crystal	space group	system	theory	layer thickness d (OD = 3, λ = 193 nm) [nm]	index of refraction of the film at 193 nm	film k at 193 nm
PrNi$_{2}$Sn$_{2}$	I4/mmm	gap: HSE06	r²SCAN+rVV10, with independent particles	45	1.53	2.41
SnHgCu₂Te₂Se₂	C2, #5	gap: HSE06	r²SCAN+rVV10, with independent particles	55	1.81	1.95